Computed values

YCuZnAl [R3m, #160]; PET-MAD-S 1.6 (machine-learned potential) (remark: without LO-TO splitting); top optical phonon: 333 cm⁻¹
chalcopyrite CdSnP2, +6.75% [001]/[100] shear strain; MACE-MPA-0 (machine-learned potential) (remark: without LO-TO splitting); top optical phonon: 317 cm⁻¹
Fe3Si4 [I4/mmm, #139]; r2SCAN (remark: without LO-TO splitting); top optical phonon: 500 cm⁻¹
YRh3Al2 [P6/mmm]; PBEsol (remark: without LO-TO splitting); top optical phonon: 423 cm⁻¹